First-principles data

When one impact of a neutral 5 eV F atom on clean Si(100)-p(2×2) with buckled dimers (incident along the normal, aimed at a point 0.1 Å from the highest Si atom, on a line that passes 0.10 Å from Si at the top and 1.82 Å from Si 1.4 Å below the top, slab at 0 K, depths below the host's highest atom, negative above it) is calculated with r2SCAN molecular dynamics (remark: the total energy wasn't well conserved; one trajectory, not a mean), the slab KE at t = 94.4 fs is 2.59 eV, the slab KE at t = 127.4 fs is 2.23 eV, the slab KE at t = 169.5 fs is 3.71 eV, the slab KE at t = 217.5 fs is 3.14 eV, the slab KE at t = 237.3 fs is 3.94 eV and the slab KE at t = 297.3 fs is 4.24 eV.